Simulation summary

According to ωB97X-D3(BJ), the gas-phase protolysis MoCp2Cl2 + HCOOH → Mo(HCOO)CpCl2 + CpH has a new Mo–O bond length in the first product of 2.15 angstrom, a Mo–O Mayer bond order in the first product (new bond) of 1.10, a q_Mo (Hirshfeld, product 1) of 0.61 e, a d(H–C) of the new bond in the second product of 1.11 angstrom and a Mayer bond order of the new H-C bond in the second product of 0.92.

According to ωB97X-D3(BJ), the gas-phase protolysis MoHCp2(OH) + H2O → MoCp2(OH)2 + H2 has a new Mo–O bond length in the first product of 2.03 angstrom, a Mo–O Mayer bond order in the first product (new bond) of 0.86, a q_Mo (Hirshfeld, product 1) of 0.60 e, a length of the hydrogen–hydrogen bond formed in the second reaction product of 0.76 angstrom and a Mayer bond order between the two newly bonded H atoms of the second product of 1.00.